Simulation summary

* amorphous SiO₂ with 4.1 OH/nm², reaction [C2H3O2]* + HfCp(NMe2)3 → NMe2* + [C2H3O2]Hf(C5H5)(NMe2)2 (HfCp(NMe2)3 = (cyclopentadienyl)tris(dimethylamido)hafnium) at a full inhibitor layer of acetic acid (bound by AcOH + OH* → C2H3O2* + H2O; 3.4 per nm²), less one molecule per cell,, 1.45 nm² cell, gas at 10 Pa: transition-state theory on rev-vdW-DF2//r2SCAN+rVV10 (remark: not checked against measurements; an unconfirmed saddle; one patch of a glass that a learned potential made; the slab has a lower form; with estimated vibrations) log10 of the rate constant of the reaction from the adsorbed state in s⁻¹ (250 °C) -1.6